DFT results

LDA run on Ge5Si2C in Pm, neutral Ge-on-C antisite, 32-atom cell, from the pure elements (remark: doubtful: it includes the strain energy of another functional's geometry) finished: formation energy = -2.96 eV
HSE06 run on Zr7C2N5 in C2/m, neutral Zr vacancy (site 4 of 4), 42-atom cell, from the pure elements (remark: doubtful: it includes the strain energy of another functional's geometry) finished: formation energy = 8.27 eV
HSE06 run on LaGa₂Ge₂ in P3̄m1, No. 164, point defect Geᵢ⁰, 30-site supercell, all Δμ = 0 relative to the elemental phases (remark: doubtful: it includes the strain energy of another functional's geometry) finished: formation energy = 1.15 eV
OFR2 run on Ca2Pt4GaSn3 in P-4m2, neutral H interstitial, 30-atom cell, from the pure elements (remark: doubtful: it includes the strain energy of another functional's geometry) finished: formation energy = 0.02 eV
r2SCAN run on TlCuMnSe2 in I-4m2, neutral Cu vacancy, 25-atom cell, from the pure elements (remark: not the ground state) finished: formation energy = 0.06 eV
TM run on Sn₃Ge₇Si₂ in C2, No. 5, point defect V(Ge)⁰ (site 6 of 6), 36-site supercell, all Δμ = 0 relative to the elemental phases (remark: doubtful: it includes the strain energy of another functional's geometry) finished: formation energy = 2.49 eV
PBEsol run on Sc₆Te₂Se in C2/m, No. 12, point defect Seᵢ⁰, 27-site supercell, all Δμ = 0 relative to the elemental phases finished: formation energy = -1.02 eV
PET-OMat-S (machine-learned potential) run on Hf₂Zr₂VS₁₀ in C2/m, No. 12, point defect Sᵢ⁰, 30-site supercell, all Δμ = 0 relative to the elemental phases (remark: doubtful: it includes the strain energy of another functional's geometry) finished: formation energy = 1.18 eV
r2SCAN+D3(BJ) run on Pd₅SnTe₂, point defect Pd(Sn)⁰ in a sheet, 32-site supercell, all Δμ = 0 relative to the elemental phases (remark: doubtful) finished: formation energy = 2.25 eV
PET-OMat-S+D3(BJ) (machine-learned potential) run on In8P3As5 in R3m, neutral As vacancy (site 5 of 5), 48-atom cell, from the pure elements finished: formation energy = 2.00 eV
SG4 run on TaCu₃Zn₂ in P4/mmm, No. 123, point defect V(Ta)⁰, 24-site supercell, all Δμ = 0 relative to the elemental phases (remark: doubtful: it includes the strain energy of another functional's geometry) finished: formation energy = 2.73 eV
PET-OMAD-S (machine-learned potential) run on Ru₄Al₃B₂ in P4/mmm, No. 123, point defect Cᵢ⁰, 36-site supercell, all Δμ = 0 relative to the elemental phases finished: formation energy = 2.51 eV
PBEsol run on AgCu₂GaS₄ in Pmn2₁, No. 31, point defect V(Cu)⁰, 32-site supercell, all Δμ = 0 relative to the elemental phases finished: formation energy = 1.93 eV
PBEsol run on In₂Ga₄Te₅Se, point defect Se(Te)⁰ (site 5 of 5) in a sheet, 36-site supercell, all Δμ = 0 relative to the elemental phases finished: formation energy = -0.41 eV
r2SCAN run on AuCuSn₂ in P1, No. 1, point defect Cuᵢ⁰, 24-site supercell, all Δμ = 0 relative to the elemental phases finished: formation energy = 0.28 eV
r2SCAN+SOC run on Sc₃TiIr₄ in P4/mmm, No. 123, point defect V(Ti)⁰, 32-site supercell, all Δμ = 0 relative to the elemental phases finished: formation energy = 3.21 eV
LDA run on antiperovskite Ca₃GeN, point defect Ge(N)⁰, 35-site supercell, all Δμ = 0 relative to the elemental phases (remark: doubtful: it includes the strain energy of another functional's geometry) finished: formation energy = 3.72 eV
HSE06+D3(BJ) run on TaSnSSe₃ in P3m1, No. 156, point defect Sn(S)⁰, 24-site supercell, all Δμ = 0 relative to the elemental phases (remark: doubtful: it includes the strain energy of another functional's geometry) finished: formation energy = 2.11 eV
LDA run on CaCu₆Sb₄ in P3, No. 143, point defect V(Sb)⁰ (9-fold site), 33-site supercell, all Δμ = 0 relative to the elemental phases (remark: doubtful: it includes the strain energy of another functional's geometry) finished: formation energy = 1.48 eV
LDA run on TiTaCu₂Ge₄ in P4mm, No. 99, point defect Ta(Cu)⁰, 32-site supercell, all Δμ = 0 relative to the elemental phases (remark: doubtful: it includes the strain energy of another functional's geometry) finished: formation energy = 1.20 eV
PET-OMat-S (machine-learned potential) run on CaAsN in P2₁/m, No. 11, point defect V(As)⁰, 48-site supercell, all Δμ = 0 relative to the elemental phases finished: formation energy = 2.62 eV
TPSS run on NbFe₂ in Fd3̄m, No. 227, point defect V(Nb)⁰, 24-atom cell, Fe-rich growth conditions (remark: doubtful: it includes the strain energy of another functional's geometry) finished: formation energy = 3.07 eV
r2SCAN run on Zr3Ti3Ge2P in P-62m, neutral Ge vacancy, 27-atom cell, from the pure elements finished: formation energy = 4.52 eV
vdW-DF-cx run on Hf₃TiSe₆Te₂ in P2/m, No. 10, point defect Ti(Te)⁰, 24-site supercell, all Δμ = 0 relative to the elemental phases (remark: doubtful: it includes the strain energy of another functional's geometry) finished: formation energy = 2.93 eV
PBEsol run on SiSbSe₃, point defect Se(Si)⁰ in a sheet, 30-site supercell, all Δμ = 0 relative to the elemental phases finished: formation energy = 1.77 eV
r2SCAN+SOC run on Hf₂AgCu in P4mm, No. 99, point defect V(Cu)⁰, 32-site supercell, all Δμ = 0 relative to the elemental phases (remark: doubtful: it includes the strain energy of another functional's geometry) finished: formation energy = 1.13 eV
PBEsol run on Mg₃Y₃RhPd₂ in P31m, No. 157, point defect V(Pd)⁰, 27-site supercell, all Δμ = 0 relative to the elemental phases finished: formation energy = 2.30 eV
vdW-DF-cx run on TaNb3Mo4 in Pmmm, neutral Mo vacancy (next to 6 Nb and 2 Ta), 32-atom cell, from the pure elements (remark: doubtful: it includes the strain energy of another functional's geometry) finished: formation energy = 3.53 eV
LDA run on Ta2WVS8 in Imm2, neutral S vacancy (site 2 of 4), 24-atom cell, from the pure elements (remark: doubtful: it includes the strain energy of another functional's geometry) finished: formation energy = 3.58 eV
HSE06 run on BeAgVO₄ in I4̄, No. 82, point defect Beᵢ⁰, 35-site supercell, all Δμ = 0 relative to the elemental phases (remark: doubtful: it includes the strain energy of another functional's geometry) finished: formation energy = -1.29 eV
r2SCAN run on ordered In₀.₄Al₀.₆P in Cm, No. 8, point defect V(P)⁰ (site 3 of 5), 30-site supercell, all Δμ = 0 relative to the elemental phases finished: formation energy = 3.03 eV
r2SCAN run on Sr₂InRh₃Sn₄ in P4̄m2, No. 115, point defect V(Sn)⁰ (site 2 of 3), 30-site supercell, all Δμ = 0 relative to the elemental phases finished: formation energy = 2.37 eV